ZrWC2 (P-6m2, #187), (11-20) surface, t_film = 9.3 Å by DFT-PBEsol → E_vac − E_F 3.88 eV
AlNbO4 (Pnc2, #30), (0 1 0) surface, t_film = 4.6 Å by HSEsol → electron affinity (EA) 4.47 eV
skippenite (Bi2Se2Te) (R-3m), sheet, 2 layers by r2SCAN+D3(BJ) → electron affinity (EA) 4.70 eV
ordered Ga0.5Al0.5As (Pmn2_1, #31), Si_Al defect, 1-in-8 replacement by DFT (LDA) (remark: doubtful: it includes the strain energy of another functional's geometry) → substitution energy 1.81 eV
ordered Hf0.5Zr0.5Si2 (Pmma, #51), (1 0 0) surface, t_film = 7.3 Å by DFT-PBE → E_vac − E_F 4.28 eV
ordered WGe0.4Si1.6 (I4mm, #107) by DFT-PBEsol → cell parameter a 3.225 Å, unit cell dimension c 39.48 Å
rock-salt AlN, Pb_Al defect, 1-in-27 replacement by DFT-PBE → cell parameter a 4.123 Å, average distance from the dopant site to its 6 nearest neighbors 2.247 Å, relative variation of the volume per atom 4.042 %
ordered W0.5Mo0.5O3 (Pmc2_1, #26), 2D sheet, layer number N = 1 by LAK → CBM effective mass 0.51 m0